half-monolayer (2×1) phase of O in triply coordinated sites on W(110), surface W atom (bonded to 2 O and 10 W, and to Zn of the adsorbate; 1.2 Å below the adsorbate-free surface's top heavy atom) beside the adsorbed product of the step ZnEt2 → ZnEt* + Et*, coverage 0.88 per nm² by r2SCAN on r2SCAN+rVV10 geometries (remark: the product may have lower forms) → Bader effective charge of tungsten in the ground state 0.61 e, Bader charge on W in the core-hole state, including the charge of the hole 0.04 e